DFT results

HSE06 on r²SCAN geometries gives a Ga atom (neighbours O at 1.80, 1.81 and 1.88 Å; H at 1.61 Å; nearest metal Ga at 3.01 Å; 1.61 Å from the defect) at an O vacancy holding one H (charge +1; as H on metal; the missing O was bonded to 2 In and 1 Ga; nearest metals Ga at 1.8 Å, In at 2.0 Å, In at 2.4 Å, Zn at 3.2 Å and Zn at 3.3 Å) in amorphous InGaZnO4 (cooled at 3 K/ps) (remark: such values missed their lab check; a learned potential made the glass) a ⁷¹Ga quadrupole coupling constant (C_Q) of -17.4 MHz and an electric-field-gradient (EFG) asymmetry η of 0.42.